[DFT-r2SCAN] monoclinic Au2NiBa8 (No. 12), Mössbauer signal from 197Au nuclei: quadrupole splitting (QS) at the Au site = -0.83 mm/s, gold electric field gradient (V_zz) = -7.74 ×10²¹ V/m², gold electric field gradient (EFG) asymmetry parameter = 0.31
[DFT-r2SCAN] hexagonal Sn2AuLa6 (No. 189): gold electric field gradient (V_zz) = 5.71 ×10²¹ V/m², gold electric field gradient (EFG) asymmetry parameter = 0.00, magnitude of the Au quadrupole coupling constant = 75.5 MHz, highest-frequency Au NQR line = 37.8 MHz
[r2SCAN with HSE06 band edges] rhombohedral Nb4SnBa6O18 (No. 166), point defect Nb_Sn, optimal growth conditions for forming the defect (remark: further charges may be stable): defect formation energy at the valence band maximum (q = +1) = -3.23 eV, defect formation energy at the valence band maximum (q = 0) = 0.75 eV
[r2SCAN with HSE06 band edges] monoclinic WBa2O3F4 (No. 9), point defect S_F, 4a site (0.46, 0.17, 0.19), most favorable growth conditions for the defect: defect formation energy at the valence band maximum (q = +2) = -3.06 eV
[r2SCAN with HSE06 band edges] baddeleyite-type hafnium(IV) oxide, point defect Au_Hf, optimal growth conditions for forming the defect: defect formation energy at mid-gap = 2.39 eV
[r2SCAN+rVV10] orthorhombic HgLiFrPo2 (No. 67): mercury electric field gradient (V_zz) = -59.5 ×10²¹ V/m², mercury electric field gradient (EFG) asymmetry parameter = 0.11, magnitude of the Hg quadrupole coupling constant = 557 MHz, highest-frequency Hg NQR line = 279 MHz
[DFT-r2SCAN] tetragonal ZnIr2Zr (No. 123), Mössbauer signal from 193Ir nuclei: quadrupole splitting (QS) at the Ir site = -3.25 mm/s, iridium electric field gradient (V_zz) = -21.1 ×10²¹ V/m², iridium electric field gradient (EFG) asymmetry parameter = 0.00
[r2SCAN+rVV10] cubic PbS(111) with a rhombohedral Ge4As2Te7(0001) overlayer: interface dipole = 0.39 eV
[DFT-r2SCAN] tetragonal AgIrMg2 (No. 123), Mössbauer signal from 193Ir nuclei: quadrupole splitting (QS) at the Ir site = 2.43 mm/s, iridium electric field gradient (V_zz) = 15.8 ×10²¹ V/m², iridium electric field gradient (EFG) asymmetry parameter = 0.00
[r2SCAN+rVV10] C2/m Ni3Sn4(100) on P4/nmm HfSiS(001) (remark: the work of separation and contact potential missed their lab checks): interfacial work of separation = 0.95 J/m², work function difference (Ni3Sn4 minus HfSiS) = -0.32 eV
[r2SCAN+rVV10] monoclinic Ag2BaGeSe2S2 (No. 5): vibrational Helmholtz free energy at 600 K = -200 meV/atom, vibrational Helmholtz free energy at 1000 K = -467 meV/atom
[r2SCAN+rVV10] Sb(0001)/SrF2(111): interfacial distance = 2.90 Å
[r2SCAN+rVV10] triclinic O2RhF6 (No. 2): relative change in magnetic moment per unit volumetric strain, (dM/M)/(dV/V) = 0.19
[DFT-r2SCAN] orthorhombic Ir2Mg2Si (No. 71): magnitude of the Ir quadrupole coupling constant = 799 MHz, highest-frequency Ir NQR line = 400 MHz
[HSE06 + spin-orbit coupling] PdCu3N (Pm-3m), holes: thermopower at 300 K for a doping level of 1e+18 cm⁻³ = 32 μV K⁻¹, thermopower at 300 K for a doping level of 1e+19 cm⁻³ = 37 μV K⁻¹, thermopower at 300 K for a doping level of 1e+20 cm⁻³ = 56 μV K⁻¹, thermopower at 300 K for a doping level of 1e+21 cm⁻³ = 17 μV K⁻¹
[DFT-r2SCAN] trigonal V5Rb3O14 (No. 157), absolute temperature 300 K: percentage contribution of four-phonon processes to the scattering of heat-carrying phonons = 15, coherence contribution to lattice thermal conductivity in percent = 47
[DFT-r2SCAN] Ba9Sc2Si6O24 (R-3): electron-polaron mass m_pol = 7.5 m_e
[r2SCAN with HSE06 band edges] monoclinic TaMgLaSrO6 (No. 7), point defect Li_Mg, optimal growth conditions for forming the defect (remark: further charges may be stable): defect formation energy at mid-gap = -0.33 eV
[r2SCAN + spin-orbit coupling] Bi2ZnFeO6 (R3): MAE per unit volume = 0.26 MJ/m³, MAE = 0.21 meV per magnetic atom
[r2SCAN+rVV10 shifted to the HSE06 gap] C12H7FeNO3S3 (P21): α_direct at λ = 589 nm = 17 per μm
[r2SCAN+rVV10 shifted to the HSE06 gap] triclinic Bi3Te2Cl10 (No. 2): α_direct at λ = 589 nm = 12 per μm
[r2SCAN+U] monoclinic WMn2Sr3O9 (No. 15): Mn-site μ_spin magnitude (incl. SOC) = 3.44 μ_B, total spin moment M_spin with spin–orbit coupling (SOC) = 7.99 μB per formula unit
[DFT-r2SCAN] VCo2Cu (Fm-3m): Curie-Weiss temperature θ_CW = -361 K
[DFT-r2SCAN] hexagonal Rh6CrV (No. 187): Néel temperature T_N = 303 K, T_MF = 471 K, Curie-Weiss temperature θ_CW = -6.4 K
[DFT-r2SCAN] tetragonal AuRhLaGe2 (No. 129): gold electric field gradient (V_zz) = -7.33 ×10²¹ V/m², gold electric field gradient (EFG) asymmetry parameter = 0.00
[DFT-r2SCAN] La5InGa2 (I4/mcm): magnitude of the Ga quadrupole coupling constant = 12.3 MHz, highest-frequency Ga NQR line = 6.14 MHz
[DFT-r2SCAN] tetragonal Au8Cu4La (No. 139): lanthanum electric field gradient (V_zz) = -0.34 ×10²¹ V/m², magnitude of the La quadrupole coupling constant = 1.68 MHz, highest-frequency La NQR line = 0.361 MHz
[DFT-r2SCAN] tetragonal SnFeSr4O8 (No. 123): T_MF = 740 K, Curie-Weiss temperature θ_CW = 735 K
[r2SCAN+rVV10] rhombohedral PtBa2Li (No. 160): energy above the convex hull = 31 meV/atom, atomisation energy per atom = 3.52 eV per atom, total density of states (TDOS) at E_F = 0.35 per eV per atom, γ_bare = 3.32 mJ/(mol K²), mass per unit volume = 5.46 g/cm³
[HSE06 + spin-orbit coupling] tetragonal Ag2SrO4 (No. 88), positive charge carriers (holes) (remark: The holes are so heavy that they may hop rather than move in bands, which the calculation assumes): highest power factor normalised by the relaxation time at 300 K = 16 ×10¹⁰ W/(m K² s), highest power factor normalised by the relaxation time at 600 K = 18 ×10¹⁰ W/(m K² s), highest power factor normalised by the relaxation time at 900 K = 19 ×10¹⁰ W/(m K² s)
[DFT-HSE06] a-Al50N50 (at.%), point defect Co_Al, average over sites (remark: this method failed its lab check in oxides; a learned potential made the glass): E(0/−) - E_VBM = 1.22 eV, E_CBM - E(0/−) = 2.30 eV
[DFT-r2SCAN] monoclinic Np2KRb2O7 (No. 4): magnetic moment = 0.00 μB/atom